DFT results

Compound; Symmetry; Method; Principal EFG component Vzz at the Mo site [×10²¹ V/m²]; Electric field gradient asymmetry η at the molybdenum nucleus; Magnitude of the Mo quadrupole coupling constant [MHz]; Highest pure quadrupole resonance frequency of molybdenum [MHz]; Principal EFG component Vzz at the Mn site [×10²¹ V/m²]; Electric field gradient asymmetry η at the manganese nucleus
MoMn2GeN; P4/mbm; DFT-r2SCAN; -15.5; 0.00; 8.22; 2.47; -4.53; 0.79